crystal	symmetry	system	method	density of states within about 0.4 eV of the Fermi level [states/eV per atom]
CaAuAgIn	#216	neutral V_In, 32 atoms per supercell	r2SCAN+SOC	0.352
TaSn₃S₄Se₄	#6	-	mBEEF	0.237